* Au5In6 [C2/m]: DFT-r2SCAN states at Fermi level with spin-orbit coupling 0.40 per eV per atom
* CeSbOSe2 [P21/m]: DFT-r2SCAN states at Fermi level with spin-orbit coupling 0.62 per eV per atom
* LaSnSi [Cmcm]: DFT-r2SCAN states at Fermi level with spin-orbit coupling 0.43 per eV per atom
* Ti4GaSn [P-6m2]: DFT-r2SCAN states at Fermi level with spin-orbit coupling 0.61 per eV per atom
* RhPd2Bi [P4/mmm]: DFT-r2SCAN states at Fermi level with spin-orbit coupling 0.37 per eV per atom
* BaPdPtAl5 [Imm2]: DFT-r2SCAN states at Fermi level with spin-orbit coupling 0.29 per eV per atom
* La6Sb2TeSe3 [C2/m]: r2SCAN+rVV10 states at Fermi level with spin-orbit coupling 0.44 per eV per atom
* Hf4Fe2Sn5 [P2/m]: DFT-r2SCAN states at Fermi level with spin-orbit coupling 0.41 per eV per atom
* OsCl6 [P-31m]: r2SCAN+rVV10 states at Fermi level with spin-orbit coupling 0.48 per eV per atom, cohesive energy with spin-orbit coupling 2.86 eV/atom
* B11 TiAu [P4/nmm]: DFT-r2SCAN states at Fermi level with spin-orbit coupling 0.52 per eV per atom
* Y2Cu2SnGe [P3m1]: DFT-r2SCAN states at Fermi level with spin-orbit coupling 0.12 per eV per atom
* Sc5BiSb4 [Immm]: r2SCAN+rVV10 states at Fermi level with spin-orbit coupling 0.15 per eV per atom
* Rh2AuAl [P4/mmm]: DFT-r2SCAN states at Fermi level with spin-orbit coupling 0.69 per eV per atom
* PtAu5 [Cmmm]: DFT-r2SCAN states at Fermi level with spin-orbit coupling 0.31 per eV per atom
* LiTlSbBr6 [P312]: r2SCAN+rVV10 states at Fermi level with spin-orbit coupling 0.60 per eV per atom
* Zr10AlSnSb4 [I422]: DFT-r2SCAN states at Fermi level with spin-orbit coupling 0.59 per eV per atom
* NiIrTe6 [R-3]: DFT-r2SCAN states at Fermi level with spin-orbit coupling 0.56 per eV per atom
* BaGa2Sn [Pnma]: DFT-r2SCAN states at Fermi level with spin-orbit coupling 0.27 per eV per atom
* La2MnSb4 [P-4m2]: r2SCAN+rVV10 states at Fermi level with spin-orbit coupling 0.33 per eV per atom
* Hf2Cu2Zn [P4/mbm]: DFT-r2SCAN states at Fermi level with spin-orbit coupling 0.58 per eV per atom, cohesive energy with spin-orbit coupling 4.44 eV/atom
* Ca3NiSb3 [C2/m]: r2SCAN+rVV10 states at Fermi level with spin-orbit coupling 0.39 per eV per atom
* HfNi12Al3 [P4/mmm]: DFT-r2SCAN states at Fermi level with spin-orbit coupling 0.55 per eV per atom, cohesive energy with spin-orbit coupling 4.91 eV/atom
* Ca3CuAl3Sn2 [P-62m]: DFT-r2SCAN states at Fermi level with spin-orbit coupling 0.25 per eV per atom
* Mg3RhPt2 [P4/mmm]: DFT-r2SCAN states at Fermi level with spin-orbit coupling 0.25 per eV per atom, cohesive energy with spin-orbit coupling 4.19 eV/atom
* RaMgPb [P4/nmm]: DFT-r2SCAN states at Fermi level with spin-orbit coupling 0.06 per eV per atom
* Hf2PtAl3 [P63/mmc]: DFT-r2SCAN states at Fermi level with spin-orbit coupling 0.58 per eV per atom, cohesive energy with spin-orbit coupling 5.49 eV/atom
* Sc2Ag3Au [P4mm]: DFT-r2SCAN states at Fermi level with spin-orbit coupling 0.34 per eV per atom
* Li2UZr2Se6 [C2/m]: DFT-r2SCAN states at Fermi level with spin-orbit coupling 0.34 per eV per atom
* CuRhTeO6 [C2/c]: r2SCAN+U states at Fermi level with spin-orbit coupling 0.34 per eV per atom
* V2WMo [F-43m]: DFT-r2SCAN states at Fermi level with spin-orbit coupling 0.89 per eV per atom
* AgAu2Al2 [P4/mbm]: DFT-r2SCAN states at Fermi level with spin-orbit coupling 0.28 per eV per atom
* NiPTe [Pbcn]: r2SCAN+rVV10 states at Fermi level with spin-orbit coupling 0.27 per eV per atom